1. AlLuMgO₄ [Imma, No. 74], +2% strain along [010], no Poisson relaxation: r²SCAN nearest-neighbor distance averaged over all atoms 1.994 Å, shortest Al–neighbor distance in the first coordination shell 1.930 Å, largest Al–ligand distance in the first coordination shell 2.016 Å
2. In2AlGaP3As [Cm], +1% biaxial strain in the (010) plane, other dimensions held: r²SCAN nearest-neighbor distance averaged over all atoms 2.457 Å, shortest Al–neighbor distance in the first coordination shell 2.409 Å, largest Al–ligand distance in the first coordination shell 2.477 Å
3. MoTeS4 [P2/m], +3% biaxial strain in the (100) plane, other dimensions held: r2SCAN+rVV10 nearest-neighbor distance averaged over all atoms 2.513 Å, shortest Te–neighbor distance in the first coordination shell 2.626 Å, largest Te–ligand distance in the first coordination shell 2.653 Å
4. InNaSe₂ [P6̄m2, No. 187], constrained to the NaTlSe₂ lattice: GGA-PBEsol nearest-neighbor distance averaged over all atoms 2.850 Å, mean In-site bond distance (CN = 6) 3.146 Å
5. YMgPd6 [P4/mmm], on the lattice of CaMgPd6: r²SCAN nearest-neighbor distance averaged over all atoms 2.789 Å, mean Y-site bond distance (CN = 12) 2.880 Å
6. SnMnN₂ [I4̄2d, No. 122], constrained to the ZnSnN₂ lattice: r²SCAN nearest-neighbor distance averaged over all atoms 2.055 Å, mean Mn-site bond distance (CN = 4) 2.073 Å
7. VTiWSi6 [P2], on the lattice of ZrTiWSi6: r²SCAN nearest-neighbor distance averaged over all atoms 2.571 Å, mean V-site bond distance (CN = 10) 2.694 Å
8. ZnHg2O3 [Cc]: GGA-PBEsol (remark: doubtful) nearest-neighbor distance averaged over all atoms 2.014 Å, length of lattice vector a 5.792 Å, c-axis length 5.769 Å, lattice angle β of the conventional cell 105.0 deg
9. AgCa₂O₆I [R3, No. 146], +4.5% strain along [11̄00], no Poisson relaxation: GGA-PBEsol nearest-neighbor distance averaged over all atoms 2.031 Å, shortest Ag–neighbor distance in the first coordination shell 2.235 Å, largest Ag–ligand distance in the first coordination shell 2.258 Å
10. Cs2Se [Fm-3m], on the lattice of Cs2S: HSE nearest-neighbor distance averaged over all atoms 3.538 Å, mean Se-site bond distance (CN = 8) 3.538 Å
11. ZrKCs₂OH₅ [I4mm, No. 107], +1% strain along [100], no Poisson relaxation: r²SCAN nearest-neighbor distance averaged over all atoms 2.321 Å, shortest Cs–neighbor distance in the first coordination shell 3.243 Å, largest Cs–ligand distance in the first coordination shell 3.481 Å
12. GaKH₂ [Cmcm, No. 63]: HSE (remark: doubtful: two programs disagree under PBEsol) nearest-neighbor distance averaged over all atoms 1.917 Å, avg. distance from Ga to its 2 NNs 1.653 Å
13. Zn2STe [R3m], +5.4% shear strain between [0001] and [1-100]: HSE nearest-neighbor distance averaged over all atoms 2.443 Å, shortest S–neighbor distance in the first coordination shell 2.339 Å, largest S–ligand distance in the first coordination shell 2.466 Å
14. Li₅PS [P4/mmm, No. 123], +1.6% strain along [001], no Poisson relaxation: r²SCAN nearest-neighbor distance averaged over all atoms 2.509 Å, shortest P–neighbor distance in the first coordination shell 2.613 Å, largest P–ligand distance in the first coordination shell 2.874 Å
15. In₂Zr₃Si [P4/mmm, No. 123], constrained to the Zr₃In₂Al lattice: r²SCAN nearest-neighbor distance averaged over all atoms 2.994 Å, mean Si-site bond distance (CN = 12) 2.954 Å
16. YInSc2Te2 [P4mm], +1.6% biaxial strain in the (001) plane, other dimensions held: r²SCAN nearest-neighbor distance averaged over all atoms 3.060 Å, shortest In–neighbor distance in the first coordination shell 3.273 Å, largest In–ligand distance in the first coordination shell 4.034 Å
17. Co₅Cr [P6̄2m, No. 189], constrained to the CrIr₅ lattice: GGA-PBEsol (remark: doubtful) nearest-neighbor distance averaged over all atoms 2.629 Å, mean Co-site bond distance (CN = 12) 2.675 Å
18. Zn₄CdSe₄Te [R3m, No. 160], (112̄0) plane strained biaxially by +1.6%, remaining dimensions unchanged: r²SCAN nearest-neighbor distance averaged over all atoms 2.525 Å, shortest Te–neighbor distance in the first coordination shell 2.665 Å, largest Te–ligand distance in the first coordination shell 2.760 Å
19. Zn₂Mg₃O₅ [R3̄m, No. 166], (0001) plane strained biaxially by +1.6%, remaining dimensions unchanged: r²SCAN nearest-neighbor distance averaged over all atoms 2.127 Å, shortest O–neighbor distance in the first coordination shell 2.117 Å, largest O–ligand distance in the first coordination shell 2.159 Å
20. brookite (titanium(IV) oxide), sheared by +4.5% between the [100] and [001] axes: HSE nearest-neighbor distance averaged over all atoms 1.872 Å, shortest Ti–neighbor distance in the first coordination shell 1.838 Å, largest Ti–ligand distance in the first coordination shell 2.086 Å
21. Al₄Co [I4/mmm, No. 139], sheared by +3.38% between the [110] and [001] axes: r²SCAN nearest-neighbor distance averaged over all atoms 2.562 Å, shortest Al–neighbor distance in the first coordination shell 2.434 Å, largest Al–ligand distance in the first coordination shell 2.974 Å
22. In₂Al₂AsBi₃ [P3m1, No. 156], constrained to the In₂Al₂AsSb₃ lattice: r²SCAN nearest-neighbor distance averaged over all atoms 2.636 Å, mean Bi-site bond distance (CN = 4) 2.745 Å
23. Zn₅Mg₂STe₆ [R3m, No. 160], constrained to the Cd₂Zn₅STe₆ lattice: GGA-PBEsol nearest-neighbor distance averaged over all atoms 2.599 Å, mean Mg-site bond distance (CN = 4) 2.742 Å
24. Ge₃S₄Te₂ [P3̄m1, No. 164], constrained to the Hf₃S₄Te₂ lattice: rVV10 nearest-neighbor distance averaged over all atoms 2.693 Å, Ge-site bond distance averaged over the first neighbor shell 2.554 Å